First-principles data

Task: estimate the r2SCAN meta-GGA result for InOsO₄ (P2₁/c).
Answer: largest atomic moment 1.20 μB, magnetisation 0.00 T and lead of parallel spins over the best other order -182 meV per magnetic atom